{"formula": "ruthenium monoaluminide", "sg": "P4/mmm, No. 123", "case": "Ga-for-Al substitution (Ga_Al), +3% equibiaxial strain parallel to (001), Ga doping level 25%", "xc": "LDA", "average DOS within approximately ±0.4 eV of the Fermi level [states/eV per atom]": 0.763}
{"formula": "MgFeO₂ (magnesium iron oxide)", "sg": "R3̄m, No. 166", "case": "neutral O self-interstitial (Oᵢ), supercell of 28 atoms", "xc": "PBE", "average DOS within approximately ±0.4 eV of the Fermi level [states/eV per atom]": 0.328, "spin polarization P close to the Fermi level [%]": -76.46, "net magnetic moment of the simulation cell (spin only) [Bohr magnetons]": 30, "maximum atom-resolved spin moment [Bohr magnetons]": 3.674}
{"formula": "Fe-Pt-Pd compound Fe₆PtPd", "sg": "P4/mmm, No. 123", "xc": "r²SCAN", "average DOS within approximately ±0.4 eV of the Fermi level [states/eV per atom]": 0.842, "spin polarization P close to the Fermi level [%]": -71.38, "maximum atom-resolved spin moment [Bohr magnetons]": 3.018}
{"formula": "Ti₂SiGe", "sg": "P6̄m2, No. 187", "xc": "r²SCAN", "average DOS within approximately ±0.4 eV of the Fermi level [states/eV per atom]": 0.437}